Crystal; Symmetry; Functional; Real part of the complex refractive index at 589 nm with excitonic effects
Hf₃O₈Sn; P4̄3m; HSE06+BSE; 2.275